compound  space group  case  theory  remark  result
Nb2W2SSe7  Pm  +2% biaxial strain in the (001) plane  PBE+D3(BJ)  -  cell volume per atom 20.8 Å3/atom
Cs2CuInCl6  P-3m1  -  GGA-PBEsol  doubtful  mh* (harmonic average over directions) 6.223 m_0